DFT results

crystal  symmetry  method  remark  formation energy [eV per atom]
cubic ordered Cd2Sn0.5Si0.5O4  F-43m, cubic  HSE06  doubtful: it includes the strain energy of another functional's geometry  -1.52
orthorhombic ordered Al0.5Ga1.5CO  Fmm2, orthorhombic  SevenNet-l3i5 (machine-learned potential)  -  -0.76
monoclinic Mg2ZnSSeTe  C2, monoclinic  mBEEF  doubtful: it includes the strain energy of another functional's geometry  -1.12
trigonal SrIrRhO6  P312, trigonal  MS-PBEl  doubtful  -1.17
triclinic AgHg2I5  P1, triclinic  rev-vdW-DF2  -  -0.48
monoclinic LiAgAl2TeSe3  Cm, monoclinic  PET-OMat-S (machine-learned potential)  -  -0.75
AuSn2In  P4/mmm  LDA  doubtful: it includes the strain energy of another functional's geometry  0.03
trigonal ZrNbCSn  P-3m1, trigonal  LDA  -  -0.70
orthorhombic Y3GaInN5  Imm2, orthorhombic  PET-OMat-S+D3(BJ) (machine-learned potential)  -  -1.09
Cu2CdSnSeTe3  Cm  HSE06  -  -0.38
tetragonal LuB2C2  P4/mbm, tetragonal  SCAN  -  -0.51
tetragonal Cs2Cd2F4BrCl  I4mm, tetragonal  r²SCAN+D4  -  -2.32
trigonal ordered Cs0.5Na0.5SnSb  P-3m1, trigonal  SevenNet-l3i5 (machine-learned potential)  -  -0.25
tetragonal LaNiGa3  I4mm, tetragonal  r²SCAN  -  -0.67
trigonal Nb4W2Mo3  P-3m1, trigonal  MACE-MPA-0 (machine-learned potential)  -  -0.08
LaAuS2  Pnnm  r²SCAN+SOC  doubtful: it includes the strain energy of another functional's geometry  -1.61
tetragonal Na2CdSnS4  I-4, tetragonal  r²SCAN  -  -0.97
orthorhombic PbSn3Se4  Cmmm, orthorhombic  r²SCAN  -  -0.48
rhombohedral ordered Ba0.25Ca0.75Sn2  R32, rhombohedral  PET-MAD-S 1.6 (machine-learned potential)  -  -0.37
Hf3NbC4  Cmmm  r²SCAN  -  -1.05
tetragonal AlHfZn  I4mm, tetragonal  r²SCAN  -  -0.24
orthorhombic Na2CdPbS2Se2  Fmm2, orthorhombic  AM05  -  -0.62
CaAl2TiO6  R-3  PBEsol  -  -3.10
cubic Pd3PtSi8  Pm-3m, cubic  MS-B86bl  -  -0.24